HfSnSe4, sheet; DFT-LDA (remark: doubtful: it includes the strain energy of another functional's geometry); energy of mixing from SnSe2 and HfSe2 as such sheets: 58.35 meV/atom
Hf3 Se8 Sn1, freestanding sheet; DFT (PBEsol) (remark: doubtful: the cell and its end members may not have kept one structure); energy of mixing from SnSe2 and HfSe2 as such sheets: 39.18 meV/atom